Calculated properties

Q: What does HSEsol give for the Sr_{La}–H_{i} complex in rhombohedral LAO (most stable geometry for each charge state) (remark: rough, as the host's stress is far from linear; depends on the cell's size; not checked against measurements)?
A: The charge-state +1 relaxation volume, Fermi level pinned to the valence band edge is 3.9 Å^3 and the relaxation volume (charge state +1, electron reservoir at the CBM) is 2.2 Å^3.

Task: estimate the r2SCAN + one-dimensional multiphonon theory with HSE06 coupling result for the Ga_{In}–Vac_{In} complex in bixbyite indium(III) oxide in Ia-3 (on In bonded to 6 O at 2.19 Å on average and In bonded to 6 O at 2.19 Å on average, magnetization 1 μB per cell at charge 0 and 0 μB per cell at charge -1) (remark: a lower electronic state was found; the host also self-traps holes; from an extrapolated curve; other routes probably dominate; near or past the s-wave limit, so it only shows fast capture; such values missed their lab check badly, and real capture can be far faster).
Answer: hole capture cross section by direct multiphonon emission at room temperature for the defect in charge state -1 2.3e-14 cm²

Task: estimate the r2SCAN+rVV10 result for α-quartz SiO2(10-10) with 7.6 vicinal silanols per nm², after adsorbing 6.1 HF per nm² (A = 1.31 nm² per surface cell).
Answer: mean Bader charge per added hydrogen atom bonded to 1 O 0.64 e and mean H-O bond distance for added H coordinated to 1 O 0.999 angstrom

Q: What does DFT-HSE06 give for the N_{O}–Vac_{O} complex in baddeleyite-type hafnia (on O bonded to 4 Hf at 2.20 Å on average and O bonded to 3 Hf at 2.08 Å on average, magnetization 1 μB per cell at charge 0 and 0 μB per cell at charge -1, not the lowest-energy form at charge -1) (remark: such barriers missed their lab check, and real ones can be far lower)?
A: The height of the crossing point above the initial-state minimum in the configuration coordinate diagram, electron capture at q = 0 is 0.02 eV and the electron capture barrier from Marcus theory (initial charge state 0) is 0.01 eV.